Relaxed structures from a DFT study of atomic Cu adsorbed on Al-terminated θ-CuAl2(001) precovered with 6.8 I per nm²

They can include metastable forms and reference structures, such as a clean host or a free molecule. Learned potentials proposed many of the starting structures, and made any amorphous part.

A slab (Al64Cu25I10), relaxed in rev-vdW-DF2 with the first 48 atoms held:
99
Lattice="12.0884 0 0 0 12.0884 0 0 0 25" pbc="T T F"
Al 3.979 0.957 6
Al 10.023 0.957 6
Al 0.957 2.065 6
Al 7.001 2.065 6
Al 5.088 3.979 6
Al 11.132 3.979 6
Al 2.065 5.088 6
Al 8.11 5.088 6
Al 3.979 7.001 6
Al 10.023 7.001 6
Al 0.957 8.11 6
Al 7.001 8.11 6
Al 5.088 10.023 6
Al 11.132 10.023 6
Al 2.065 11.132 6
Al 8.11 11.132 6
Cu 0 0 7.218
Cu 6.044 0 7.218
Cu 3.022 3.022 7.218
Cu 9.066 3.022 7.218
Cu 0 6.044 7.218
Cu 6.044 6.044 7.218
Cu 3.022 9.066 7.218
Cu 9.066 9.066 7.218
Al 2.065 0.957 8.435
Al 8.11 0.957 8.435
Al 5.088 2.065 8.435
Al 11.132 2.065 8.435
Al 0.957 3.979 8.435
Al 7.001 3.979 8.435
Al 3.979 5.088 8.435
Al 10.023 5.088 8.435
Al 2.065 7.001 8.435
Al 8.11 7.001 8.435
Al 5.088 8.11 8.435
Al 11.132 8.11 8.435
Al 0.957 10.023 8.435
Al 7.001 10.023 8.435
Al 3.979 11.132 8.435
Al 10.023 11.132 8.435
Cu 0 0 9.653
Cu 6.044 0 9.653
Cu 3.022 3.022 9.653
Cu 9.066 3.022 9.653
Cu 0 6.044 9.653
Cu 6.044 6.044 9.653
Cu 3.022 9.066 9.653
Cu 9.066 9.066 9.653
Al 3.942 0.932 10.719
Al 11.19 3.921 10.684
Al 6.959 8.142 10.659
Al 10.014 0.946 10.831
Al 6.941 2.018 10.839
Al 0.944 2.075 10.775
Al 5.065 3.919 10.804
Al 8.153 5.125 10.841
Al 3.961 6.969 10.789
Al 0.975 8.155 10.846
Al 5.051 10.051 10.774
Al 11.141 10.07 10.849
Al 2.044 11.107 10.752
Al 2.046 5.087 10.876
Al 9.99 6.993 10.861
Al 8.033 11.087 10.94
Cu 2.911 2.956 12.123
Cu 9.017 2.971 12.117
Cu 6.042 6 12.065
Cu 0.008 6.121 12.093
Cu 0.069 0.132 12.186
Cu 3.108 9.04 12.228
Cu 9.079 9.078 12.194
Cu 5.946 12.041 12.16
Cu 6.525 9.435 12.752
Al 6.9 3.874 12.944
Al 10.231 4.868 13.043
Al 11.265 8.28 12.982
Al 3.977 5.006 13.072
Al 10.028 11.299 13.058
Al 2.111 6.907 13.219
Al 7.83 7.213 13.165
Al 7.999 0.965 13.256
Al 0.874 4.13 13.325
Al 4.257 1.23 13.415
Al 1.893 10.893 13.419
Al 10.928 2.087 13.457
Al 4.856 7.613 13.582
Al 1.562 1.52 13.659
Al 4.586 10.557 13.771
Al 8.012 10.204 14.514
I 5.272 3.333 15.082
I 9.007 5.814 15.187
I 0.256 9.556 15.152
I 1.358 5.572 15.639
I 7.188 0.425 15.795
I 10.432 2.209 16.008
I 5.253 6.902 16.054
I 2.05 1.644 16.204
I 4.016 10.42 16.288
I 8.793 9.215 16.751

A slab (Al64Cu25I10), relaxed in rev-vdW-DF2 with the first 48 atoms held:
99
Lattice="12.0884 0 0 0 12.0884 0 0 0 25" pbc="T T F"
Al 3.979 0.957 6
Al 10.023 0.957 6
Al 0.957 2.065 6
Al 7.001 2.065 6
Al 5.088 3.979 6
Al 11.132 3.979 6
Al 2.065 5.088 6
Al 8.11 5.088 6
Al 3.979 7.001 6
Al 10.023 7.001 6
Al 0.957 8.11 6
Al 7.001 8.11 6
Al 5.088 10.023 6
Al 11.132 10.023 6
Al 2.065 11.132 6
Al 8.11 11.132 6
Cu 0 0 7.218
Cu 6.044 0 7.218
Cu 3.022 3.022 7.218
Cu 9.066 3.022 7.218
Cu 0 6.044 7.218
Cu 6.044 6.044 7.218
Cu 3.022 9.066 7.218
Cu 9.066 9.066 7.218
Al 2.065 0.957 8.435
Al 8.11 0.957 8.435
Al 5.088 2.065 8.435
Al 11.132 2.065 8.435
Al 0.957 3.979 8.435
Al 7.001 3.979 8.435
Al 3.979 5.088 8.435
Al 10.023 5.088 8.435
Al 2.065 7.001 8.435
Al 8.11 7.001 8.435
Al 5.088 8.11 8.435
Al 11.132 8.11 8.435
Al 0.957 10.023 8.435
Al 7.001 10.023 8.435
Al 3.979 11.132 8.435
Al 10.023 11.132 8.435
Cu 0 0 9.653
Cu 6.044 0 9.653
Cu 3.022 3.022 9.653
Cu 9.066 3.022 9.653
Cu 0 6.044 9.653
Cu 6.044 6.044 9.653
Cu 3.022 9.066 9.653
Cu 9.066 9.066 9.653
Al 7.002 8.115 10.606
Al 9.947 0.886 10.683
Al 2.116 5.162 10.722
Al 6.977 2.106 10.806
Al 0.873 2.155 10.794
Al 5.062 4.035 10.814
Al 8.029 5.093 10.834
Al 3.982 7.043 10.783
Al 9.956 7.025 10.848
Al 0.901 8.12 10.793
Al 5.048 10.039 10.845
Al 8.077 11.123 10.828
Al 4 0.928 10.85
Al 11.085 4.003 10.906
Al 11.103 10.033 10.897
Al 2.084 11.094 10.879
Cu 0.027 0.013 12.075
Cu 3.018 3.09 12.089
Cu 8.977 3.056 12.093
Cu 12.017 6.058 12.119
Cu 6.111 0 12.231
Cu 5.961 6.114 12.193
Cu 2.928 8.991 12.219
Cu 8.934 9.135 12.206
Cu 6.272 8.722 12.757
Al 2.136 0.947 12.905
Al 5.277 2.277 13
Al 9.755 5.271 13.002
Al 10.888 1.877 13.057
Al 1.141 4.211 13.142
Al 11.024 8.104 13.209
Al 0.831 10.001 13.232
Al 8.155 1.084 13.338
Al 10.162 11.194 13.36
Al 1.6 7.176 13.558
Al 4.537 10.321 13.644
Al 7.184 4.202 13.655
Al 4.103 4.704 13.664
Al 7.901 7.128 13.741
Al 4.327 7.382 13.659
Al 7.508 10.552 13.804
I 3.482 0.29 15.133
I 11.891 3.074 15.23
I 9.927 7.571 15.602
I 11.789 10.94 15.65
I 7.819 2.26 15.738
I 6.779 5.868 15.932
I 4.357 8.801 15.973
I 3.672 3.846 16.111
I 1.249 6.84 16.114
I 7.697 10.657 16.37

A slab (Al64Cu25I10), relaxed in rev-vdW-DF2 with the first 48 atoms held:
99
Lattice="12.0884 0 0 0 12.0884 0 0 0 25" pbc="T T F"
Al 3.979 0.957 6
Al 10.023 0.957 6
Al 0.957 2.065 6
Al 7.001 2.065 6
Al 5.088 3.979 6
Al 11.132 3.979 6
Al 2.065 5.088 6
Al 8.11 5.088 6
Al 3.979 7.001 6
Al 10.023 7.001 6
Al 0.957 8.11 6
Al 7.001 8.11 6
Al 5.088 10.023 6
Al 11.132 10.023 6
Al 2.065 11.132 6
Al 8.11 11.132 6
Cu 0 0 7.218
Cu 6.044 0 7.218
Cu 3.022 3.022 7.218
Cu 9.066 3.022 7.218
Cu 0 6.044 7.218
Cu 6.044 6.044 7.218
Cu 3.022 9.066 7.218
Cu 9.066 9.066 7.218
Al 2.065 0.957 8.435
Al 8.11 0.957 8.435
Al 5.088 2.065 8.435
Al 11.132 2.065 8.435
Al 0.957 3.979 8.435
Al 7.001 3.979 8.435
Al 3.979 5.088 8.435
Al 10.023 5.088 8.435
Al 2.065 7.001 8.435
Al 8.11 7.001 8.435
Al 5.088 8.11 8.435
Al 11.132 8.11 8.435
Al 0.957 10.023 8.435
Al 7.001 10.023 8.435
Al 3.979 11.132 8.435
Al 10.023 11.132 8.435
Cu 0 0 9.653
Cu 6.044 0 9.653
Cu 3.022 3.022 9.653
Cu 9.066 3.022 9.653
Cu 0 6.044 9.653
Cu 6.044 6.044 9.653
Cu 3.022 9.066 9.653
Cu 9.066 9.066 9.653
Al 9.949 0.891 10.692
Al 2.149 5.171 10.721
Al 6.974 8.127 10.741
Al 2.135 11.193 10.707
Al 6.984 2.054 10.848
Al 11.177 3.923 10.811
Al 4.04 7.029 10.836
Al 9.932 6.95 10.766
Al 8.061 11.111 10.819
Al 4.008 0.952 10.854
Al 0.953 2.042 10.898
Al 5.063 3.95 10.867
Al 8.068 5.076 10.867
Al 1.018 8.117 10.946
Al 11.168 10.002 10.851
Al 5.077 10.032 10.951
Cu 2.974 2.942 12.101
Cu 9.04 3.017 12.073
Cu 12.078 6.078 12.098
Cu 9.011 9.118 12.093
Cu 0.04 12.086 12.067
Cu 6.021 6.001 12.161
Cu 6.076 12.085 12.235
Cu 3.114 8.931 12.256
Al 1.056 4.089 13.017
Al 11.037 8.09 12.992
Al 10.882 1.8 13.118
Al 6.896 3.814 13.083
Al 10.047 5.041 13.072
Al 1.296 10.275 13.135
Al 10.038 11.219 13.125
Al 4.921 1.978 13.332
Al 2.019 0.914 13.375
Al 8.091 1.113 13.421
Al 3.971 4.869 13.353
Al 1.995 6.844 13.447
Al 7.408 7.708 13.378
Al 4.023 11.105 13.358
Al 7.42 10.446 13.571
Al 4.698 7.536 13.655
Cu 6.112 9.025 15.059
I 11.642 9.671 15.146
I 11.483 3.547 15.152
I 8.941 6.365 15.169
I 4.176 3.338 15.664
I 7.871 2.152 15.84
I 1.324 0.748 15.946
I 1.381 6.651 16
I 4.33 10.746 15.963
I 5.229 6.916 16.336
I 8.164 10.268 16.268

A slab (Al64Cu25I10), relaxed in rev-vdW-DF2 with the first 48 atoms held:
99
Lattice="12.0884 0 0 0 12.0884 0 0 0 25" pbc="T T F"
Al 3.979 0.957 6
Al 10.023 0.957 6
Al 0.957 2.065 6
Al 7.001 2.065 6
Al 5.088 3.979 6
Al 11.132 3.979 6
Al 2.065 5.088 6
Al 8.11 5.088 6
Al 3.979 7.001 6
Al 10.023 7.001 6
Al 0.957 8.11 6
Al 7.001 8.11 6
Al 5.088 10.023 6
Al 11.132 10.023 6
Al 2.065 11.132 6
Al 8.11 11.132 6
Cu 0 0 7.218
Cu 6.044 0 7.218
Cu 3.022 3.022 7.218
Cu 9.066 3.022 7.218
Cu 0 6.044 7.218
Cu 6.044 6.044 7.218
Cu 3.022 9.066 7.218
Cu 9.066 9.066 7.218
Al 2.065 0.957 8.435
Al 8.11 0.957 8.435
Al 5.088 2.065 8.435
Al 11.132 2.065 8.435
Al 0.957 3.979 8.435
Al 7.001 3.979 8.435
Al 3.979 5.088 8.435
Al 10.023 5.088 8.435
Al 2.065 7.001 8.435
Al 8.11 7.001 8.435
Al 5.088 8.11 8.435
Al 11.132 8.11 8.435
Al 0.957 10.023 8.435
Al 7.001 10.023 8.435
Al 3.979 11.132 8.435
Al 10.023 11.132 8.435
Cu 0 0 9.653
Cu 6.044 0 9.653
Cu 3.022 3.022 9.653
Cu 9.066 3.022 9.653
Cu 0 6.044 9.653
Cu 6.044 6.044 9.653
Cu 3.022 9.066 9.653
Cu 9.066 9.066 9.653
Al 7.043 8.079 10.633
Al 9.936 0.874 10.661
Al 0.895 8.147 10.742
Al 5.113 9.998 10.712
Al 0.877 2.131 10.799
Al 6.976 2.14 10.816
Al 2.056 5.129 10.819
Al 8.055 5.127 10.84
Al 3.946 7.008 10.786
Al 9.983 7.032 10.845
Al 8.065 11.12 10.843
Al 4.029 0.975 10.927
Al 5.051 4.034 10.883
Al 11.101 3.995 10.883
Al 11.083 10.03 10.897
Al 2.112 11.136 10.872
Cu 2.936 3.097 12.149
Cu 9.005 3.096 12.105
Cu 12.042 6.059 12.103
Cu 2.98 9.051 12.149
Cu 0.012 12.072 12.067
Cu 6.143 0.159 12.243
Cu 5.949 6.21 12.171
Cu 8.954 9.151 12.246
Cu 6.271 8.778 12.741
Al 2.109 0.925 12.966
Al 10.854 1.836 13.025
Al 9.86 5.271 13.035
Al 5.199 2.314 13.19
Al 0.794 10 13.226
Al 10.99 8.044 13.305
Al 4.628 10.555 13.31
Al 7.128 4.247 13.403
Al 1.143 4.353 13.421
Al 4.032 4.979 13.397
Al 1.662 7.324 13.367
Al 10.11 11.22 13.356
Al 8.098 1.238 13.485
Al 7.978 7.126 13.56
Al 4.399 7.628 13.802
Al 7.481 10.626 13.787
I 11.954 2.692 15.245
I 3.144 11.772 15.179
I 4.241 3.267 15.659
I 7.037 5.725 15.747
I 1.521 5.924 15.714
I 10.262 7.361 15.748
I 11.467 10.921 15.693
I 8.07 2.017 15.969
I 4.202 8.31 16.301
I 7.511 10.329 16.316

A slab (Al64Cu25I10), relaxed in rev-vdW-DF2 with the first 48 atoms held:
99
Lattice="12.0884 0 0 0 12.0884 0 0 0 25" pbc="T T F"
Al 3.979 0.957 6
Al 10.023 0.957 6
Al 0.957 2.065 6
Al 7.001 2.065 6
Al 5.088 3.979 6
Al 11.132 3.979 6
Al 2.065 5.088 6
Al 8.11 5.088 6
Al 3.979 7.001 6
Al 10.023 7.001 6
Al 0.957 8.11 6
Al 7.001 8.11 6
Al 5.088 10.023 6
Al 11.132 10.023 6
Al 2.065 11.132 6
Al 8.11 11.132 6
Cu 0 0 7.218
Cu 6.044 0 7.218
Cu 3.022 3.022 7.218
Cu 9.066 3.022 7.218
Cu 0 6.044 7.218
Cu 6.044 6.044 7.218
Cu 3.022 9.066 7.218
Cu 9.066 9.066 7.218
Al 2.065 0.957 8.435
Al 8.11 0.957 8.435
Al 5.088 2.065 8.435
Al 11.132 2.065 8.435
Al 0.957 3.979 8.435
Al 7.001 3.979 8.435
Al 3.979 5.088 8.435
Al 10.023 5.088 8.435
Al 2.065 7.001 8.435
Al 8.11 7.001 8.435
Al 5.088 8.11 8.435
Al 11.132 8.11 8.435
Al 0.957 10.023 8.435
Al 7.001 10.023 8.435
Al 3.979 11.132 8.435
Al 10.023 11.132 8.435
Cu 0 0 9.653
Cu 6.044 0 9.653
Cu 3.022 3.022 9.653
Cu 9.066 3.022 9.653
Cu 0 6.044 9.653
Cu 6.044 6.044 9.653
Cu 3.022 9.066 9.653
Cu 9.066 9.066 9.653
Al 6.922 8.156 10.577
Al 0.982 2.088 10.728
Al 11.199 3.932 10.732
Al 3.997 0.959 10.807
Al 5.095 3.903 10.826
Al 2.053 5.074 10.831
Al 8.183 5.202 10.805
Al 3.938 6.956 10.826
Al 5.015 10.091 10.778
Al 11.16 10.068 10.839
Al 2.114 11.182 10.842
Al 10.018 0.958 10.871
Al 7.014 1.977 10.893
Al 10.047 7.084 10.944
Al 0.959 8.138 10.852
Al 8.101 11.124 10.861
Cu 0.063 0.128 12.084
Cu 9.087 3.084 12.063
Cu 5.992 5.979 12.075
Cu 0.018 6.059 12.101
Cu 3.038 3.019 12.155
Cu 3.023 9.123 12.197
Cu 9.116 9.183 12.224
Cu 6.121 11.968 12.355
Cu 6.493 9.352 12.634
Al 6.973 3.922 12.915
Al 10.127 5.053 13.059
Al 7.824 7.261 13.071
Al 11.325 8.254 13.108
Al 3.925 5.081 13.202
Al 2.066 6.989 13.175
Al 8.377 1.04 13.261
Al 11.055 2.254 13.316
Al 1.091 10.271 13.342
Al 1.512 1.566 13.366
Al 10.4 11.09 13.367
Al 4.514 1.461 13.473
Al 1.031 4.248 13.508
Al 4.854 7.711 13.522
Al 4.502 10.525 13.673
Al 7.854 10.66 14.04
I 6.202 2.735 15.213
I 8.98 6.188 15.267
I 0.921 7.812 15.464
I 2.791 1.158 15.624
I 9.832 2.144 15.711
I 11.811 11.116 15.697
I 4.694 6.208 15.774
I 0.921 4.339 16.131
I 4.254 9.985 16.184
I 8.102 10.283 16.541

A slab (Al64Cu24I10), relaxed in rev-vdW-DF2 with the first 48 atoms held:
98
Lattice="12.0884 0 0 0 12.0884 0 0 0 25" pbc="T T F"
Al 3.979 0.957 6
Al 10.023 0.957 6
Al 0.957 2.065 6
Al 7.001 2.065 6
Al 5.088 3.979 6
Al 11.132 3.979 6
Al 2.065 5.088 6
Al 8.11 5.088 6
Al 3.979 7.001 6
Al 10.023 7.001 6
Al 0.957 8.11 6
Al 7.001 8.11 6
Al 5.088 10.023 6
Al 11.132 10.023 6
Al 2.065 11.132 6
Al 8.11 11.132 6
Cu 0 0 7.218
Cu 6.044 0 7.218
Cu 3.022 3.022 7.218
Cu 9.066 3.022 7.218
Cu 0 6.044 7.218
Cu 6.044 6.044 7.218
Cu 3.022 9.066 7.218
Cu 9.066 9.066 7.218
Al 2.065 0.957 8.435
Al 8.11 0.957 8.435
Al 5.088 2.065 8.435
Al 11.132 2.065 8.435
Al 0.957 3.979 8.435
Al 7.001 3.979 8.435
Al 3.979 5.088 8.435
Al 10.023 5.088 8.435
Al 2.065 7.001 8.435
Al 8.11 7.001 8.435
Al 5.088 8.11 8.435
Al 11.132 8.11 8.435
Al 0.957 10.023 8.435
Al 7.001 10.023 8.435
Al 3.979 11.132 8.435
Al 10.023 11.132 8.435
Cu 0 0 9.653
Cu 6.044 0 9.653
Cu 3.022 3.022 9.653
Cu 9.066 3.022 9.653
Cu 0 6.044 9.653
Cu 6.044 6.044 9.653
Cu 3.022 9.066 9.653
Cu 9.066 9.066 9.653
Al 9.954 0.88 10.707
Al 2.097 5.127 10.719
Al 3.994 7.026 10.703
Al 7.036 2.052 10.849
Al 0.891 2.166 10.778
Al 5.112 3.955 10.761
Al 0.904 8.136 10.771
Al 5.121 9.969 10.79
Al 4.008 0.928 10.853
Al 11.12 4.025 10.886
Al 8.08 5.116 10.867
Al 10.014 7.034 10.881
Al 6.979 8.089 10.912
Al 11.108 10.039 10.904
Al 2.085 11.117 10.861
Al 8.091 11.088 10.855
Cu 0.046 0.032 12.064
Cu 3.062 3.094 12.102
Cu 9.043 3.07 12.101
Cu 5.974 5.982 12.13
Cu 0.04 6.079 12.137
Cu 2.922 9.005 12.137
Cu 9.011 9.109 12.238
Cu 6.149 12.03 12.22
Al 2.115 1.001 12.931
Al 11.031 1.987 13.001
Al 5.303 2.175 12.983
Al 9.948 5.217 13.072
Al 0.835 10.026 13.195
Al 4.273 10.78 13.247
Al 8.247 1.054 13.317
Al 1.488 4.497 13.333
Al 7.992 7.024 13.322
Al 4.235 7.223 13.345
Al 11 8.053 13.315
Al 10.184 11.238 13.361
Al 7.237 4.115 13.587
Al 1.575 7.386 13.638
Al 4.336 4.568 13.72
Al 7.512 10.454 13.689
I 5.218 8.953 15.102
I 3.364 0.328 15.243
I 12.033 3.164 15.211
I 11.809 10.937 15.6
I 7.787 2.21 15.713
I 7.049 5.921 15.736
I 10.414 7.186 15.727
I 3.759 4.016 16.211
I 1.942 7.571 16.211
I 8.075 10.62 16.257
